Calculated properties

* cubic cesium rubidium niobium iodide CsRbNbI6 in F-43m: PET-OMAD-S (machine-learned potential) (remark: doubtful: the cell and its end members may not have kept one structure) mixing energy relative to Cs2NbI6 and Rb2NbI6 in the Fm-3m structure 0.305 meV per atom